Mg<sub>5</sub>S<sub>2</sub>Se<sub>2</sub>Te (R3m) by PET-MAD-S 1.6 (machine-learned potential) => elastic modulus C<sub>44</sub> 16.36 GPa, Poisson's ratio (Voigt–Reuss–Hill average) 0.330, longitudinal sound velocity v<sub>l</sub> (polycrystalline) 4.925 km s⁻¹, shear sound speed (polycrystalline) 2.483 km s⁻¹, elastic Debye temperature θ<sub>D</sub> 279.3 K
CsRbH<sub>2</sub>I<sub>4</sub> (I422) by PET-MAD-S 1.6 (machine-learned potential) => elastic modulus C<sub>44</sub> 4.91 GPa, Poisson's ratio (Voigt–Reuss–Hill average) 0.256, longitudinal sound velocity v<sub>l</sub> (polycrystalline) 2.086 km s⁻¹, shear sound speed (polycrystalline) 1.195 km s⁻¹, elastic Debye temperature θ<sub>D</sub> 115.5 K
Ga<sub>5</sub>P<sub>4</sub>Sb (I-4m2) by GFN1-xTB (tight binding) => elastic modulus C<sub>44</sub> 37.41 GPa, Poisson's ratio (Voigt–Reuss–Hill average) 0.290, empirical-model Hv 4.883 GPa, longitudinal sound velocity v<sub>l</sub> (polycrystalline) 5.123 km s⁻¹, shear sound speed (polycrystalline) 2.785 km s⁻¹, elastic Debye temperature θ<sub>D</sub> 322.2 K
NaCaHgSb (F-43m) by GGA-PBEsol => elastic modulus C<sub>44</sub> 22.76 GPa, Poisson's ratio (Voigt–Reuss–Hill average) 0.222, longitudinal sound velocity v<sub>l</sub> (polycrystalline) 3.327 km s⁻¹, shear sound speed (polycrystalline) 1.988 km s⁻¹, elastic Debye temperature θ<sub>D</sub> 220.8 K
Li<sub>4</sub>OCl<sub>2</sub> (I4/mmm) by SevenNet-0 (machine-learned potential) => elastic modulus C<sub>44</sub> 17.88 GPa, Poisson's ratio (Voigt–Reuss–Hill average) 0.279, longitudinal sound velocity v<sub>l</sub> (polycrystalline) 5.808 km s⁻¹, shear sound speed (polycrystalline) 3.215 km s⁻¹, elastic Debye temperature θ<sub>D</sub> 446.7 K
Co-Ag-Cu compound CoAg<sub>2</sub>Cu (P4/mmm) by EAM (force field) => elastic modulus C<sub>44</sub> 65.21 GPa, Poisson's ratio (Voigt–Reuss–Hill average) 0.355, longitudinal sound velocity v<sub>l</sub> (polycrystalline) 4.470 km s⁻¹, shear sound speed (polycrystalline) 2.117 km s⁻¹, elastic Debye temperature θ<sub>D</sub> 290.3 K
Ru-Co-Ga compound RuCo<sub>2</sub>Ga<sub>3</sub> (P4/mmm) by PET-OMat-S (machine-learned potential) => elastic modulus C<sub>44</sub> 90.13 GPa, Poisson's ratio (Voigt–Reuss–Hill average) 0.312, longitudinal sound velocity v<sub>l</sub> (polycrystalline) 5.432 km s⁻¹, shear sound speed (polycrystalline) 2.838 km s⁻¹, elastic Debye temperature θ<sub>D</sub> 405.5 K
Hg<sub>2</sub>GeSiSb<sub>4</sub> (I-4) by GGA-PBEsol => elastic modulus C<sub>44</sub> 28.92 GPa, Poisson's ratio (Voigt–Reuss–Hill average) 0.307, longitudinal sound velocity v<sub>l</sub> (polycrystalline) 3.423 km s⁻¹, shear sound speed (polycrystalline) 1.805 km s⁻¹, elastic Debye temperature θ<sub>D</sub> 192.5 K
NaLi2F3 (I4/mmm) by GGA-PBEsol => elastic modulus C<sub>44</sub> 13.74 GPa
Rh4ZnGe2 (P4/mmm) by PET-OMat-S (machine-learned potential) => elastic modulus C<sub>44</sub> 70.97 GPa, Poisson's ratio (Voigt–Reuss–Hill average) 0.302, longitudinal sound velocity v<sub>l</sub> (polycrystalline) 5.424 km s⁻¹, shear sound speed (polycrystalline) 2.890 km s⁻¹, elastic Debye temperature θ<sub>D</sub> 392.3 K
anatase TiO<sub>2</sub> (I4<sub>1</sub>/amd) by GGA-PBEsol => elastic modulus C<sub>44</sub> 45.51 GPa, Poisson's ratio (Voigt–Reuss–Hill average) 0.363, longitudinal sound velocity v<sub>l</sub> (polycrystalline) 8.274 km s⁻¹, shear sound speed (polycrystalline) 3.833 km s⁻¹, elastic Debye temperature θ<sub>D</sub> 571.9 K; vs experiment: TiO2 (P42/mnm): Poisson's ratio 0.28 (296 K, purity 99.6%, sample density 4.01 g/cm3); TiO2 (phase not stated): Debye temperature 781 K (298 K, from elastic constants, sound velocities); TiO2 (rutile, P42/mnm): longitudinal speed of sound 9.21 km/s (isotropic polycrystalline average), transverse speed of sound 5.04 km/s (isotropic polycrystalline average)
W-Mo-Al compound W<sub>5</sub>MoAl<sub>2</sub> (P-4m2) by EAM (force field) => elastic modulus C<sub>44</sub> 96.92 GPa, Poisson's ratio (Voigt–Reuss–Hill average) 0.317, longitudinal sound velocity v<sub>l</sub> (polycrystalline) 5.790 km s⁻¹, shear sound speed (polycrystalline) 2.999 km s⁻¹, elastic Debye temperature θ<sub>D</sub> 390.7 K
LaLuO<sub>3</sub> (lanthanum lutetium oxide) (P-6m2) by PET-MAD-S 1.6 (machine-learned potential) => elastic modulus C<sub>44</sub> 31.68 GPa, Poisson's ratio (Voigt–Reuss–Hill average) 0.330, longitudinal sound velocity v<sub>l</sub> (polycrystalline) 5.008 km s⁻¹, shear sound speed (polycrystalline) 2.521 km s⁻¹, elastic Debye temperature θ<sub>D</sub> 310.9 K
Ga<sub>5</sub>P<sub>2</sub>As<sub>2</sub>Sb (R3m) by GGA-PBEsol => elastic modulus C<sub>44</sub> 36.99 GPa, Poisson's ratio (Voigt–Reuss–Hill average) 0.254, empirical-model Hv 6.098 GPa, longitudinal sound velocity v<sub>l</sub> (polycrystalline) 4.960 km s⁻¹, shear sound speed (polycrystalline) 2.847 km s⁻¹, elastic Debye temperature θ<sub>D</sub> 332.3 K
La<sub>2</sub>Ru<sub>2</sub>GeSi (P4mm) by PET-OMAD-S (machine-learned potential) => elastic modulus C<sub>44</sub> 13.95 GPa, Poisson's ratio (Voigt–Reuss–Hill average) 0.330, longitudinal sound velocity v<sub>l</sub> (polycrystalline) 4.091 km s⁻¹, shear sound speed (polycrystalline) 2.059 km s⁻¹, elastic Debye temperature θ<sub>D</sub> 248.4 K
Hf-Pt-Cu-Zn compound HfPtCuZn (F-43m) by GGA-PBEsol => elastic modulus C<sub>44</sub> 40.30 GPa, orientationally averaged unscreened plasma frequency 4.947 eV, (ρλ)_avg over directions 10.64 10⁻¹⁶ Ω m², Poisson's ratio (Voigt–Reuss–Hill average) 0.436, longitudinal sound velocity v<sub>l</sub> (polycrystalline) 3.832 km s⁻¹, shear sound speed (polycrystalline) 1.288 km s⁻¹